Nb6CuAsP in P-6 by DFT-LDA (remark: doubtful: it includes the strain energy of another functional's geometry) → energy of mixing from Nb6CuP2 and Nb6CuAs2 in the P-62m structure -17.64 meV/atom